{"formula": "wurtzite ZnSe", "case": "Zn-site W, 1 out of 18", "xc": "DFT-LDA", "remark": "doubtful: the moment doesn't fit the electron count, so bands are partly filled on this k-mesh", "total spin magnetic moment of the cell [μB]": 2.482, "largest atomic spin magnetic moment [μB]": 1.670}
{"formula": "Ti5VSn2O2", "sg": "Amm2", "xc": "optPBE-vdW", "remark": "doubtful: it includes the strain energy of another functional's geometry", "enthalpy of formation [eV atom⁻¹]": -1.20}
{"formula": "LaRuIrGa₂", "sg": "I-4m2", "case": "(100) surface plane, film thickness 6.5 Å", "xc": "r2SCAN meta-GGA", "DOS near E_F (about ±0.2 eV) [states/eV per atom]": 0.599}
{"formula": "HfS₂Cl₂", "sg": "C2/m", "xc": "v2-sregTM", "calculated energy gap [eV]": 1.67}
{"formula": "Y₃Sc₅N₈", "sg": "Cm", "case": "N-site S (site 4 of 8), 1 out of 16", "xc": "DFT (PBEsol)", "energy of substitution [eV]": 0.48}
{"formula": "V₅S₈", "sg": "C2/m", "case": "vanadium-site Zr (site 1 of 3), 1 out of 10", "xc": "r2SCAN meta-GGA", "energy of substitution [eV]": -2.14}
{"formula": "SrZnBi₂", "sg": "I4/mmm", "xc": "optB88-vdW", "remark": "doubtful", "DOS near E_F (about ±0.4 eV) [states/eV per atom]": 0.235}
{"formula": "SrMg2Y", "sg": "P4/mmm", "case": "neutral Sr vacancy, 32-atom cell, from the pure elements", "xc": "r2SCAN meta-GGA", "formation enthalpy [eV]": 1.83}
{"formula": "CaF2-type NiSi₂", "case": "Ni-site Re, 1 out of 8", "xc": "DFT (PBEsol)", "DOS near E_F (about ±0.4 eV) [states/eV per atom]": 0.284}
{"formula": "V₅Co", "sg": "Cmmm", "case": "neutral C interstitial defect, Co-rich case, periodic cell with 36 atoms", "xc": "BEEF-vdW", "remark": "doubtful: it includes the strain energy of another functional's geometry", "formation enthalpy [eV]": -0.26}
{"formula": "Hf₂TiGeO₈", "sg": "Cmmm", "case": "Ge-site In, 1 out of 4", "xc": "MACE-MPA-0+D3(BJ) (machine-learned potential)", "energy of substitution [eV]": 0.86}
{"formula": "SnGe₃", "sg": "Pmm2", "xc": "HSE06 hybrid DFT", "remark": "doubtful: it includes the strain energy of another functional's geometry", "enthalpy of formation [eV atom⁻¹]": 0.06}
{"formula": "PdAsS", "sg": "P213", "xc": "r²SCAN+SOC", "DOS near E_F (about ±0.4 eV) [states/eV per atom]": 0.428}
{"formula": "Cu₈Se", "sg": "I4/mmm", "case": "(100) surface plane, film thickness 11.7 Å", "xc": "DFT (PBEsol)", "surface energy per unit area [J/m2]": 1.30}
{"formula": "RbScGaF₇", "sg": "Amm2", "xc": "r2SCAN meta-GGA", "average distance between Ga and its 7 nearest neighbours [Å]": 2.003}
{"formula": "CsRbPb₂Br₆", "sg": "P4/mmm", "xc": "PET-OMAD-S (machine-learned potential)", "excess enthalpy over a mechanical mixture of Pm-3m CsPbBr₃ and Pm-3m RbPbBr₃ [meV atom⁻¹]": -0.038}
{"formula": "SrBi₂HfS₄O₂", "sg": "P1", "xc": "MACE-MPA-0 (machine-learned potential)", "S-wave velocity of the polycrystalline material [km/s]": 1.658, "θ_D^el [K]": 190.3}
{"formula": "CeCoGeH", "sg": "P4/nmm", "xc": "r2SCAN meta-GGA", "enthalpy of formation [eV atom⁻¹]": -0.60}
{"formula": "LaPtAuAl₂", "sg": "P4/nmm", "case": "(100) surface plane, film thickness 4.4 Å", "xc": "r2SCAN meta-GGA", "mean distance to the closest neighbouring atom [Å]": 2.560, "extent of the slab's atomic coordinates along the surface normal [Å]": 3.045, "smallest interatomic separation [Å]": 2.413}
{"formula": "RbCaH2F", "sg": "P4/mmm", "case": "Ba substituting for Rb, 1 in 6", "xc": "AM05", "remark": "doubtful: it includes the strain energy of another functional's geometry", "energy of substitution [eV]": 0.03}
{"formula": "CaLaCuSSe₂", "sg": "Cmcm", "case": "neutral Cu vacancy defect, 36-site supercell, all Δμ = 0 relative to the elemental phases", "xc": "r²SCAN+rVV10+SOC", "remark": "doubtful: it includes the strain energy of another functional's geometry", "formation enthalpy [eV]": 1.05}
{"formula": "Ca₂PtPd₃Ga₄", "sg": "C222", "case": "Ga-site Cd (site 2 of 3), 1 out of 12", "xc": "GAM", "DOS near E_F (about ±0.4 eV) [states/eV per atom]": 0.463}
{"formula": "WV₂O₆", "sg": "P4₂/mnm", "case": "W-site Cd, 1 out of 4", "xc": "AM05", "DOS near E_F (about ±0.4 eV) [states/eV per atom]": 0.507, "spin polarization near E_F [%]": 60.31, "total spin magnetic moment of the cell [μB]": 11.53, "largest atomic spin magnetic moment [μB]": 1.396}
{"formula": "CdSnAsSb", "sg": "R3m", "case": "Cd-site Zn, 1 out of 7", "xc": "HSE06 hybrid DFT", "DOS near E_F (about ±0.4 eV) [states/eV per atom]": 0.044}